Formula & System & Method & Remark & Result \\
\hline
low-density a-InGaZnO4 model with ρ = 5.24 g·cm⁻³ & random O atom, defect-free & r²SCAN with a full core hole & such values missed their lab check; a learned potential made the glass & site-averaged O K-edge XANES onset energy (32 sites, 0.25 Mb cross-section criterion, 1 eV broadening, energy scale aligned with the measured ZnO peak) 532.12 eV; O K-edge XAS leading-edge position at a cross section of 0.25 Mb, minimum over 32 absorbing sites, with 1 eV broadening and energies calibrated to the measured ZnO peak 531.37 eV; oxygen K-edge X-ray absorption threshold, highest of 32 sites, taken where the cross section reaches 0.25 Mb with 1 eV broadening and calibration against the measured peak of ZnO 533.25 eV; standard deviation (1σ) of the O K-edge absorption onset over 32 sites 0.52 eV; O K-edge absorption onset averaged over the 3 sites bonded to 2 Ga and 1 Zn (0.25 Mb threshold, 1 eV broadening, calibrated to the measured ZnO peak) 532.72 eV; O K-edge absorption onset averaged over the 3 sites bonded to 2 In and 2 Zn (0.25 Mb threshold, 1 eV broadening, calibrated to the measured ZnO peak) 531.73 eV \\
amorphous indium gallium zinc oxide with an atomic ratio of In:Ga:Zn = 1:2:1 & O atom (neighbours Ga at 1.89 Å (which has 5 O), In at 2.10 Å (5 O), In at 2.18 Å (6 O)), defect-free, quenched sample 2, 1 eV broadening, energy scale calibrated to ZnO's measured peak & LAK with a full core hole on r²SCAN geometries & such values missed their lab check; a learned potential made the glass & O K-edge absorption onset at a cross section of 0.25 Mb 531.31 eV; center of mass of the O K-edge XAS spectrum between 528 and 548 eV 538.60 eV; O K-edge XANES peak energy (peak 1 of 3) 533.5 eV; E_peak (O K-edge XAS, 2nd of 3 peaks) 535.8 eV; O K-edge absorption peak energy (3rd of 3 peaks) 541.8 eV \\